Calculated properties

Ag2 Sc1 Zn1 (P4mm) by PET-OMAD-S (machine-learned potential) → wavenumber of the lowest-lying optical phonon at the Brillouin zone centre (negative if imaginary) 117.5 cm⁻¹
Ti3 W2 Zn1 (P4/mmm) by PBEsol → wavenumber of the lowest-lying optical phonon at the Brillouin zone centre (negative if imaginary) 86.88 cm⁻¹
Co3 Ge1 Y2 (P63/mmc) by PBEsol → wavenumber of the lowest-lying optical phonon at the Brillouin zone centre (negative if imaginary) 85.17 cm⁻¹
Ca5 Ga1 Zn4 (P4/mmm) by PBEsol → wavenumber of the lowest-lying optical phonon at the Brillouin zone centre (negative if imaginary) 53.03 cm⁻¹